compound  symmetry  theory  total magnetic moment per atom [μ_B/atom]
tetragonal Cs3MgCl5  I4/mcm  r2SCAN+rVV10  0.00